Calculated properties

We ran HSE on monoclinic ordered Al0.5Ga1.5Te5 [Cm] and found that its computed band-gap energy is 1.29 eV.
When rhombohedral RbBrF6 [R-3m] is calculated with HSE, the computed band-gap energy is 5.36 eV.
When a neutral Ti interstitial in Nb3TiC2Ge2 [P3m1] (32-atom cell) is calculated with HISS, the average DOS within approximately ±0.4 eV of the Fermi level is 0.326 states/eV per atom.
We ran GGA-PBEsol on tetragonal Mg-Sn-Bi compound MgSnBi2 [I-42d] and found that its C44 is 14.85 GPa and its ν_VRH is 0.354.
When tin replacing phosphorus in trigonal GaBPSb [P3m1] (1 in 9) is calculated with HSE (remark: doubtful), the ΔE_sub is 2.58 eV.
We ran GGA-PBEsol on rhenium replacing tungsten (site 5 of 5) in monoclinic W-Mo-Ir-Cu compound W5MoIr5Cu [Pm] (1 in 10) and found that its average DOS within approximately ±0.4 eV of the Fermi level is 0.575 states/eV per atom.
When In substituting for Pd in BaPdRhGe2 [I-4m2] (1 in 5) is calculated with GGA-PBEsol, the ΔE_sub is 1.55 eV.
We ran MACE-MPA-0 (machine-learned potential) on aluminum replacing platinum in cubic Pt-In compound Pt3In7 [Im-3m] (1 in 12) and found that its ΔE_sub is 1.76 eV.
We ran r2SCAN+SOC on rhombohedral HfTa3C3 (hafnium tantalum carbide) [R3m] and found that its average DOS within approximately ±0.4 eV of the Fermi level is 0.362 states/eV per atom.
When a (010)-oriented surface of orthorhombic UWC2 (uranium tungsten carbide) [Pnma] (8.0 Å film) is calculated with r²SCAN, the average DOS within approximately ±0.2 eV of the Fermi level is 1.288 states/eV per atom.
When tetragonal KLiCrO4 (potassium lithium chromium oxide) [I-4] is calculated with GGA-PBEsol, the computed largest gap near E_F is 3.082 eV and the computed energy gap between occupied and unoccupied states is 3.082 eV.
We ran vdW-DF3-opt2 on hafnium replacing scandium in rhombohedral Sc3C2 (scandium carbide) [R-3c] (1 in 18) (remark: doubtful: it includes the strain energy of another functional's geometry) and found that its ΔE_sub is -0.21 eV.
We ran DFT-LDA on a (110)-oriented surface of tetragonal Hf-V-Au compound HfVAu4 [P4/mmm] (9.8 Å film) and found that its net spin moment is 0.27 μB/atom.
When titanium replacing aluminum in chalcopyrite AgAlTe2 (10% Ti) is calculated with PBEsol+DMFT, the largest paramagnetic-state d-shell local moment at long times is 1.111 μB and the maximum instantaneous local moment of a d shell is 1.650 μB.
When indium replacing gallium (9-fold site) in tetragonal Mn-Ga compound MnGa5 [I4/mcm] (1 in 20) is calculated with r²SCAN, the ΔE_sub is 0.17 eV.
We ran PET-MAD-S 1.6 (machine-learned potential) on a neutral nitrogen vacancy defect (site 1 of 6) in monoclinic ordered Sc0.5Al0.5N [Cm] (36-atom cell, from the pure elements) and found that its defect formation enthalpy ΔH_f is 4.43 eV.
When monoclinic TaWReS6 (tantalum tungsten rhenium sulfide) [Cm] is calculated with vdW-DF2, the direction-averaged hole mass m_h (harmonic mean) is 0.868 m_0.
When the (110) surface of LaYAg2 [Fm-3m] (13.0 Å film) is calculated with GGA-PBEsol, the electron work function is 3.04 eV.
When the (100) surface of Ag2GeSSe2 [Cmc21] (18.2 Å film) is calculated with DFT-LDA, the IP is 5.59 eV.
We ran GGA-PBEsol on a (10-10)-oriented surface of hexagonal Zr-Co-Cu compound Zr3Co2Cu3 [P-62m] (5.7 Å film) and found that its electron work function is 3.86 eV.
When TiNbNi2 [Imma] is calculated with GGA-PBEsol, the v_L (polycrystal) is 5.981 km s⁻¹, the polycrystalline transverse sound velocity is 3.002 km s⁻¹ and the Debye temperature derived from elastic moduli is 420.2 K.
We ran SOGGA on a (001)-oriented surface of orthorhombic CuNiSbS3 [P2_12_12_1] (12.1 Å film) and found that its computed minimum direct band gap is 0.476 eV.
We ran r2SCAN+SOC on Ti5WGe2Si2 [Cmmm] (remark: doubtful: it includes the strain energy of another functional's geometry) and found that its ΔH_f is -0.37 eV per atom.
We ran SG4 on orthorhombic AgBiSF2 [Cmcm] (remark: doubtful: it includes the strain energy of another functional's geometry) and found that its ΔH_f is -1.27 eV per atom.
We ran r2SCAN+D3(BJ) on a neutral N interstitial in 1T-PtSe2 [P-3m1] (27-atom cell, Se-rich) and found that its defect formation enthalpy ΔH_f is 3.12 eV.
We ran HSE on rhombohedral Rb2ScAgF6 (rubidium scandium silver fluoride) [R-3] and found that its ΔH_f is -3.10 eV per atom.
We ran r2SCAN+D3(BJ) on an atomically thin sheet of trigonal Hf3S5Te [P31m] (2 layers) and found that its effective mass of electrons is 0.45 m_0.
When a (001)-oriented surface of monoclinic LiAlSi2O6 [C2/c] (9.8 Å film) is calculated with HSE, the surface formation energy is 1.47 J m-2.
We ran r²SCAN on mercury replacing lithium in LiNbO3-type LiUO3 (1 in 8) (remark: doubtful: it includes the strain energy of another functional's geometry) and found that its ΔE_sub is 5.31 eV.
We ran HSE on orthorhombic YInN2 (yttrium indium nitride) [Pmmm] (remark: doubtful: it includes the strain energy of another functional's geometry) and found that its ΔH_f is -0.83 eV per atom.
When a (110)-oriented surface of tetragonal Mg-Hf compound Mg5Hf3 [P4/mmm] (4.4 Å film) is calculated with HSEsol (remark: doubtful: it includes the strain energy of another functional's geometry), the surface formation energy is 1.21 J m-2.
When Hf3ZrGaSi [C2] is calculated with r²SCAN, the computed band-gap energy is 0.00 eV.